Computed values

formula & space group & functional & result \\
\hline
BaSrOTe & P4/nmm & r2SCAN & formation energy from the elements -2.5 eV/atom \\
CuNaO₂ & Cmcm & r²SCAN+U & total magnetic moment per atom 0.0 Bohr magnetons per atom \\
AgSe₄Ta₂ & Pmm2 & r2SCAN & largest local moment 0.27 μ_B; magnetisation μ0M 0.00 T; ferromagnetic stabilization energy relative to the lowest competing magnetic order -25.9 meV per magnetic atom \\
N₂TeZr₂ & Immm & r2SCAN & theoretical E_gap 0.7 eV \\